First-principles data

Q: What does HSE give for a neutral Bi-on-Te antisite (next to 3 Ge) in a sheet of GeBi2Te4 (under +1% of biaxial strain in its plane, 28-atom cell)?
A: The maximum local spin moment is 0.164 Bohr magnetons.

Q: What does LDA+U give for a two-dimensional crystal of rhombohedral NiO8Cl2 (R-3, #148) (2 layers)?
A: The maximum local spin moment is 1.704 Bohr magnetons.

Task: estimate the GGA-PBEsol result for tetragonal MoPO5 (P4/n, #85).
Answer: maximum local spin moment 0.816 Bohr magnetons

Q: What does GGA-PBEsol give for a P substitutional on S (PS) in a sheet of MoS2 (molybdenum disulfide) (1 in 24)?
A: The maximum local spin moment is 0.139 Bohr magnetons.